crystal; symmetry; functional; calculated energy gap [eV]
RbSr(CO3)F; P-6m2, #187; hybrid DFT (HSE06); 5.96
Sr2Cu(HSeO3)2(SeO3)2; P-1, #2; hybrid DFT (HSE06); 4.19
corundum-type Mg4Ta2O9; P-3c1, #165; hybrid DFT (HSE06); 5.97
Y2SeS2; Immm; G0W0 with spin-orbit coupling; 3.20